Formula & Space group & System & Functional & Remark & Substitution energy [eV] \\
\hline
Co₃Si & #194 & Mo replacing Co, site fraction 1/18 & LDA & doubtful: it includes the strain energy of another functional's geometry & 0.65 \\
InGaO₃ II & - & Na replacing In, site fraction 1/6 & HSE06 & doubtful: it includes the strain energy of another functional's geometry & 5.62 \\
Sc₃GeTe₂ & #15 & Si replacing Ge, site fraction 1/6 & MACE-MPA-0 (machine-learned potential) & - & 0.27 \\
TaIr & #51 & Cu replacing Ta (site 2 of 2), site fraction 1/12 & PBEsol & - & 1.15 \\
CsHg & #2 & Au replacing Hg (7-fold site), site fraction 1/16 & PBEsol & - & 0.03 \\
La3YPt8 & Cm & Hf substituting for La (next to 4 La and 12 Pt), 1 in 9 & r²SCAN & - & 1.65 \\
In3N2P & Cmc21 & Cd substituting for In (site 3 of 3), 1 in 12 & PBEsol & - & 0.95 \\
Pt2Te3 & R-3m & Ni substituting for Pt (next to 6 Te), 1 in 16 & PBEsol & - & 0.62 \\
L12 TiPt₃ & #221 & Co replacing Pt, site fraction 1/24 & r²SCAN & - & 0.79 \\
Y₂ZnSn & #2 & As replacing Sn, site fraction 1/8 & HSE06 & - & -1.12 \\
W₂S₃Se & #1 & Cl replacing S (site 2 of 3), site fraction 1/18 & r2SCAN+D3(BJ) & - & 1.65 \\
Sc₆P₂S₃O & #2 & Sb replacing P, site fraction 1/6 & r2SCAN+SOC & doubtful: it includes the strain energy of another functional's geometry & 2.49 \\